DFT results

Formula, System, Theory, Remark, Result
a-InGaZnO (In:Ga:Zn = 3:1:1), "In atom (with a share of the trapped electrons; neighbours O at 2.23, 2.29, 2.30 and 2.39 Å; nearest metal In at 3.07 Å; 1.78 Å from the defect) at an O vacancy with one H 2.2 Å away (charge -1; as H on metal; the missing O was bonded to 4 In; the metals nearest to the vacant site are In at 1.8 Å, In at 2.0 Å, In at 2.4 Å, In at 2.6 Å and In at 3.7 Å)", LAK ΔSCF on r²SCAN geometries, "not checked against measurements; a learned potential made the glass; it may ionize in a larger cell; metals trap two of the electrons, and in HSE06 such forms are almost never as stable as charge +1; without the cell's charged background, about 0.2 eV higher per unit of positive charge", core-level In 3d binding-energy shift (relative to its element's mean in the defect-free film) -0.17 eV
amorphous InGaZnO4 capped with amorphous Al2O3, In atom (bonded to 5 O at 2.11 to 2.41 Å and 1 Cl at 2.58 Å; bonded to the added Cl; 0.4 Å into the amorphous Al2O3 from the interface) at an O vacancy with added Cl (charge +1; 2.1 Å into the amorphous Al2O3 from the interface) in a stack, PBEsol ΔSCF on HSE06 geometries, atoms' shifts narrowly missed their lab check; one small model of the interface; includes a wider rearrangement of the stack; the band offset between the layers probably has the wrong sign, core-level In 3d binding-energy shift (relative to the mean line inside the amorphous InGaZnO4 without the defect) 0.78 eV; initial-state part of the In 3d shift (relative to the mean line inside the amorphous InGaZnO4 without the defect) 0.73 eV; final-state (screening) part of the In 3d shift (relative to the mean line inside the amorphous InGaZnO4 without the defect) 0.05 eV
amorphous indium-zinc oxide (1:2 In:Zn), "In atom (with a share of the trapped electrons; neighbours O at 2.14, 2.22, 2.24 and 2.46 Å; nearest metal Zn at 2.69 Å; 2.37 Å from the defect) at an O vacancy (charge 0; the missing O was bonded to 1 In and 3 Zn; nearest metals Zn at 1.7 Å, In at 2.4 Å, Zn at 2.4 Å, Zn at 2.7 Å and Zn at 3.0 Å)", r²SCAN ΔSCF, not checked against measurements; a learned potential made the glass, core-level In 3d binding-energy shift (relative to its element's mean in the defect-free film) 0.08 eV
amorphous indium-gallium oxide (2:1 In:Ga), "In atom (neighbours O at 2.20, 2.22, 2.29, 2.31 and 2.38 Å; H at 1.90 Å; nearest metal Ga at 3.31 Å; 1.9 Å from the defect) at an O vacancy holding one H (charge +1; as H on metal; the missing O was bonded to 4 In; nearest metals In at 2.2 Å, In at 2.2 Å, In at 2.4 Å, In at 2.6 Å and In at 3.6 Å)", HSE06 ΔSCF on r²SCAN geometries, "not checked against measurements; a learned potential made the glass; without the cell's charged background, about 0.2 eV higher per unit of positive charge", core-level In 3d binding-energy shift (relative to its element's mean in the defect-free film) 0.55 eV
amorphous In-Ga oxide (In:Ga = 1:1), "In atom (neighbours O at 1.99, 2.05 and 2.19 Å; H at 1.76 Å; nearest metal In at 3.21 Å; 1.76 Å from the defect) at an O vacancy holding one H (charge +1; as H on metal; the missing O was bonded to 3 In and 1 Ga; nearest metals In at 2.5 Å, In at 2.5 Å, In at 2.7 Å, Ga at 2.7 Å and In at 3.0 Å)", HSE06 ΔSCF on r²SCAN geometries, "not checked against measurements; a learned potential made the glass; includes a lasting rearrangement of the glass; without the cell's charged background, about 0.2 eV higher per unit of positive charge", core-level In 3d binding-energy shift (relative to its element's mean in the defect-free film) 0.40 eV
amorphous In-Ga oxide (In:Ga = 3:1), "In atom (neighbours O at 2.11, 2.14, 2.15, 2.20, 2.24 and 2.30 Å; nearest metal Ga at 2.96 Å; 3.69 Å from the defect) at interstitial H (charge +1; as a hydroxyl; nearest metals In at 2.7 Å, In at 2.7 Å, In at 2.8 Å, In at 2.9 Å and In at 3.0 Å)", r²SCAN ΔSCF, "not checked against measurements; a learned potential made the glass; includes a lasting rearrangement of the glass; without the cell's charged background, about 0.2 eV higher per unit of positive charge", core-level In 3d binding-energy shift (relative to its element's mean in the defect-free film) -0.20 eV
amorphous InGaZnO4 (cooled at 270 K/ps), metal atom (of those within 4 Å) whose 1s level changes most at an O vacancy (charge +2), r²SCAN ΔSCF, "not checked against measurements; a learned potential made the glass; without the cell's charged background, about 0.2 eV higher per unit of positive charge; some sites aren't minima in HSE06; some sites include a lasting rearrangement of the glass", "core-level In 3d binding-energy shift (relative to its element's mean in the defect-free film, mean over 14 sites where that is In) 0.42 eV; core-level In 3d binding-energy shift (relative to its element's mean in the defect-free film, lowest of 14 sites where that is In) 0.02 eV; core-level In 3d binding-energy shift (relative to its element's mean in the defect-free film, highest of 14 sites where that is In) 0.85 eV; core-level In 3d binding-energy shift (relative to its element's mean in the defect-free film, mean over the 8 sites where it's bonded to 5 O) 0.31 eV"
amorphous indium-gallium oxide (1:2 In:Ga), metal atom (of those within 4 Å) whose 1s level changes most at an O vacancy (charge +2), LAK ΔSCF on r²SCAN geometries, "not checked against measurements; a learned potential made the glass; without the cell's charged background, about 0.2 eV higher per unit of positive charge; some sites include a lasting rearrangement of the glass", "core-level In 3d binding-energy shift (relative to its element's mean in the defect-free film, lowest of 16 sites where that is In) -0.20 eV; core-level In 3d binding-energy shift (relative to its element's mean in the defect-free film, highest of 16 sites where that is In) 0.65 eV"
amorphous InGa3Zn2O8 capped with amorphous HfO2, In atom (bonded to 6 O at 2.01 to 2.42 Å; 2.7 Å from the defect's centre; 2.6 Å into the amorphous InGa3Zn2O8 from the interface) at an O vacancy with added N (charge +5; 0.3 Å into the amorphous InGa3Zn2O8 from the interface) in a stack, PBEsol ΔSCF on HSE06 geometries, atoms' shifts narrowly missed their lab check; one small model of the interface; includes a wider rearrangement of the stack; atoms move off their sites, core-level In 3d binding-energy shift (relative to the mean line inside the amorphous InGa3Zn2O8 without the defect) 0.83 eV; initial-state part of the In 3d shift (relative to the mean line inside the amorphous InGa3Zn2O8 without the defect) 0.86 eV; final-state (screening) part of the In 3d shift (relative to the mean line inside the amorphous InGa3Zn2O8 without the defect) -0.03 eV
a-InGaZnO (In:Ga:Zn = 1:4:1), "In atom (with a share of the trapped electrons; neighbours O at 2.16, 2.17, 2.24 and 2.31 Å; nearest metal Ga at 2.94 Å; 1.8 Å from the defect) at an O vacancy holding one H (charge -1; as H on metal; the missing O was bonded to 1 In and 2 Ga; nearest metals In at 1.8 Å, Ga at 1.8 Å, Ga at 2.4 Å, Ga at 3.2 Å and Ga at 3.3 Å)", LAK ΔSCF on r²SCAN geometries, "not checked against measurements; a learned potential made the glass; metals trap two of the electrons, and in HSE06 such forms are almost never as stable as charge +1; without the cell's charged background, about 0.2 eV higher per unit of positive charge", core-level In 3d binding-energy shift (relative to its element's mean in the defect-free film) -0.59 eV
amorphous In-Ga-Zn oxide (In:Ga:Zn = 1:2:1), "In atom (with a share of the trapped electrons; neighbours O at 2.19 and 2.26 Å; nearest metal Zn at 2.93 Å; 2.32 Å from the defect) at an O vacancy holding one H (charge -1; as H on metal; the missing O was bonded to 1 In and 2 Zn; nearest metals Zn at 1.7 Å, Zn at 1.9 Å, In at 2.3 Å, Ga at 3.3 Å and Ga at 3.7 Å)", HSE06 ΔSCF on r²SCAN geometries, "not checked against measurements; a learned potential made the glass; metals trap two of the electrons, and in HSE06 such forms are almost never as stable as charge +1; without the cell's charged background, about 0.2 eV higher per unit of positive charge", core-level In 3d binding-energy shift (relative to its element's mean in the defect-free film) -0.01 eV
a-InGaZnO (In:Ga:Zn = 4:2:3), metal atom (of those within 4 Å) whose 1s level changes most at interstitial H (charge +1), LAK ΔSCF on r²SCAN geometries, "not checked against measurements; a learned potential made the glass; without the cell's charged background, about 0.2 eV higher per unit of positive charge; some sites aren't minima in HSE06; some sites include a lasting rearrangement of the glass", "core-level In 3d binding-energy shift (relative to its element's mean in the defect-free film, mean over 10 sites where that is In) 0.15 eV; core-level In 3d binding-energy shift (relative to its element's mean in the defect-free film, lowest of 10 sites where that is In) -0.43 eV; core-level In 3d binding-energy shift (relative to its element's mean in the defect-free film, highest of 10 sites where that is In) 0.39 eV; core-level In 3d binding-energy shift (relative to its element's mean in the defect-free film, mean over the 6 sites where it's bonded to 5 O) 0.16 eV"
ZB indium phosphide, "P_{In}-C_{P}, charge -1, atom: In with 1 C at 2.32 Å and 3 P at 2.58 to 2.59 Å, 2.3 Å from the defect", HSE06 ΔSCF on r²SCAN geometries, "such values missed their lab check, which had only other elements; one k-point can split like atoms by about 0.3 eV", core-level In 3d binding-energy shift (relative to the perfect crystal) -0.12 eV
amorphous indium-zinc oxide (2:1 In:Zn), "In atom (neighbours O at 2.11, 2.13, 2.21, 2.25, 2.28 and 2.28 Å; nearest metal In at 3.26 Å; 2.57 Å from the defect) at interstitial H (charge +1; as a hydroxyl; nearest metals Zn at 2.5 Å, In at 2.6 Å, In at 2.6 Å, Zn at 2.7 Å and In at 2.8 Å)", r²SCAN ΔSCF, "not checked against measurements; a learned potential made the glass; without the cell's charged background, about 0.2 eV higher per unit of positive charge", core-level In 3d binding-energy shift (relative to its element's mean in the defect-free film) -0.02 eV
amorphous In2O3 (a-In2O3), "In atom (with a share of the trapped electrons; neighbours O at 2.15, 2.15, 2.18, 2.21 and 2.45 Å; nearest metal In at 2.86 Å; 2.67 Å from the defect) at interstitial H (charge -1; as a hydroxyl; nearest metals In at 2.4 Å, In at 2.5 Å, In at 2.7 Å, In at 2.9 Å and In at 2.9 Å)", LAK ΔSCF on r²SCAN geometries, "not checked against measurements; a learned potential made the glass; it may ionize in a larger cell; metals trap two of the electrons, and in HSE06 such forms are almost never as stable as charge +1; includes a lasting rearrangement of the glass; without the cell's charged background, about 0.2 eV higher per unit of positive charge", core-level In 3d binding-energy shift (relative to its element's mean in the defect-free film) -0.81 eV
amorphous indium-zinc oxide (1:1 In:Zn), "In atom (neighbours O at 2.09, 2.13, 2.13, 2.17 and 2.24 Å; nearest metal Zn at 2.89 Å), non-defective cell, melt-quench realization 7", r²SCAN ΔSCF, not checked against measurements; a learned potential made the glass, core-level In 3d binding-energy shift (relative to its element's mean in the defect-free film) -0.26 eV
amorphous In-Ga-Zn oxide (In:Ga:Zn = 4:1:1), "In atom (neighbours O at 2.12, 2.14, 2.15, 2.17 and 2.24 Å; H at 2.07 Å; nearest metal In at 3.18 Å; 2.07 Å from the defect) at an O vacancy holding two H (charge +2; as one H on metal and a hydroxyl; the missing O was bonded to 3 In; nearest metals In at 2.1 Å, In at 2.1 Å, In at 2.2 Å, In at 3.0 Å and In at 3.5 Å)", HSE06 ΔSCF on r²SCAN geometries, "not checked against measurements; a learned potential made the glass; the structure isn't a minimum in HSE06; without the cell's charged background, about 0.2 eV higher per unit of positive charge", core-level In 3d binding-energy shift (relative to its element's mean in the defect-free film) 0.26 eV
a-InGaZnO (In:Ga:Zn = 2:3:1), "In atom (neighbours O at 2.03, 2.11, 2.11 and 2.12 Å; nearest metal Zn at 2.85 Å; 2.0 Å from the defect) at an O vacancy (charge +2; the missing O was bonded to 2 In, 1 Ga and 1 Zn; nearest metals In at 2.0 Å, Zn at 2.0 Å, In at 2.4 Å, Ga at 2.6 Å and Ga at 3.6 Å)", LAK ΔSCF on r²SCAN geometries, "not checked against measurements; a learned potential made the glass; without the cell's charged background, about 0.2 eV higher per unit of positive charge", core-level In 3d binding-energy shift (relative to its element's mean in the defect-free film) 0.70 eV
amorphous indium-zinc oxide (5:1 In:Zn), "In atom (neighbours O at 2.04, 2.08, 2.32, 2.38 and 2.52 Å; H at 1.87 Å; nearest metal In at 3.09 Å; 1.87 Å from the defect) at interstitial H (charge -1; as H on metal; nearest metals In at 1.9 Å, In at 1.9 Å, In at 2.3 Å, In at 3.0 Å and Zn at 3.6 Å)", r²SCAN ΔSCF, "not checked against measurements; a learned potential made the glass; usually not the lowest form at this charge; without the cell's charged background, about 0.2 eV higher per unit of positive charge", core-level In 3d binding-energy shift (relative to its element's mean in the defect-free film) -0.30 eV
amorphous In-Ga-Zn oxide (In:Ga:Zn = 10:1:1), "In atom (neighbours O at 2.09, 2.09, 2.12, 2.18, 2.32 and 2.35 Å; nearest metal Ga at 3.03 Å; 2.92 Å from the defect) at interstitial H (charge +1; as a hydroxyl; nearest metals In at 2.8 Å, In at 2.9 Å, In at 2.9 Å, In at 3.0 Å and In at 3.0 Å)", HSE06 ΔSCF on r²SCAN geometries, "not checked against measurements; a learned potential made the glass; includes a lasting rearrangement of the glass; without the cell's charged background, about 0.2 eV higher per unit of positive charge", core-level In 3d binding-energy shift (relative to its element's mean in the defect-free film) -0.27 eV
amorphous In-Ga-Zn oxide (In:Ga:Zn = 3:2:1), "In atom (neighbours O at 2.07, 2.10, 2.11, 2.11 and 2.26 Å; nearest metal Ga at 2.91 Å; 2.33 Å from the defect) at an O vacancy (charge +2; the missing O was bonded to 4 In; nearest metals In at 2.3 Å, In at 2.5 Å, In at 2.6 Å, In at 2.9 Å and In at 3.2 Å)", r²SCAN ΔSCF, "not checked against measurements; a learned potential made the glass; without the cell's charged background, about 0.2 eV higher per unit of positive charge", core-level In 3d binding-energy shift (relative to its element's mean in the defect-free film) 0.50 eV
amorphous indium-zinc oxide (1:3 In:Zn), "In atom (with a share of the trapped electrons; neighbours O at 2.11, 2.21, 2.30 and 2.38 Å; nearest metal Zn at 2.86 Å; 1.42 Å from the defect) at an O vacancy with one H 4.1 Å away (charge -1; as H on metal; the missing O was bonded to 1 In and 3 Zn; the metals nearest to the vacant site are In at 1.4 Å, Zn at 1.8 Å, Zn at 2.1 Å, Zn at 2.7 Å and Zn at 3.3 Å)", HSE06 ΔSCF on r²SCAN geometries, "not checked against measurements; a learned potential made the glass; it may ionize in a larger cell; metals trap two of the electrons, and in HSE06 such forms are almost never as stable as charge +1; without the cell's charged background, about 0.2 eV higher per unit of positive charge", core-level In 3d binding-energy shift (relative to its element's mean in the defect-free film) -0.63 eV
amorphous HfO2 on amorphous In3GaZn2O8, In atom (bonded to 6 O at 2.03 to 2.36 Å; bonded to the added O; 0.9 Å into the amorphous In3GaZn2O8 from the interface) at interstitial O (charge -2; 0.7 Å into the amorphous HfO2 from the interface) in a stack, r²SCAN ΔSCF on HSE06 geometries, atoms' shifts narrowly missed their lab check; one small model of the interface; includes a wider rearrangement of the stack, core-level In 3d binding-energy shift (relative to the mean line inside the amorphous In3GaZn2O8 without the defect) -0.83 eV
a-InGaZnO (In:Ga:Zn = 5:1:3), "In atom (with a share of the trapped electrons; neighbours O at 2.14, 2.21, 2.25, 2.35 and 2.48 Å; nearest metal In at 2.84 Å; 2.5 Å from the defect) at interstitial H (charge -1; as a hydroxyl; nearest metals In at 2.5 Å, In at 2.5 Å, Zn at 2.5 Å, In at 2.6 Å and In at 2.7 Å)", HSE06 ΔSCF on r²SCAN geometries, "not checked against measurements; a learned potential made the glass; it may ionize in a larger cell; metals trap two of the electrons, and in HSE06 such forms are almost never as stable as charge +1; includes a lasting rearrangement of the glass; without the cell's charged background, about 0.2 eV higher per unit of positive charge", core-level In 3d binding-energy shift (relative to its element's mean in the defect-free film) -0.80 eV
amorphous In-Ga-Zn oxide (In:Ga:Zn = 1:3:2), "In atom (neighbours O at 2.08, 2.09, 2.10, 2.17, 2.38 and 2.39 Å; nearest metal Zn at 2.94 Å; 2.59 Å from the defect) at interstitial H (charge +1; as a hydroxyl; nearest metals Zn at 2.3 Å, In at 2.6 Å, Ga at 2.8 Å, Zn at 2.9 Å and Ga at 2.9 Å)", HSE06 ΔSCF on r²SCAN geometries, "not checked against measurements; a learned potential made the glass; includes a lasting rearrangement of the glass; without the cell's charged background, about 0.2 eV higher per unit of positive charge", core-level In 3d binding-energy shift (relative to its element's mean in the defect-free film) -0.10 eV
amorphous In2O3 capped with amorphous HfO2, In atom (bonded to 5 O at 2.08 to 2.19 Å; 2.3 Å from the defect's centre; 1.3 Å into the amorphous In2O3 from the interface) at an O vacancy (charge +2; 2.6 Å into the amorphous In2O3 from the interface) in a stack, PBEsol ΔSCF on HSE06 geometries, atoms' shifts narrowly missed their lab check; one small model of the interface; includes a wider rearrangement of the stack, core-level In 3d binding-energy shift (relative to the same atom without the defect) 0.50 eV; initial-state part of the In 3d shift (relative to the same atom without the defect) 0.51 eV; final-state (screening) part of the In 3d shift (relative to the same atom without the defect) -0.01 eV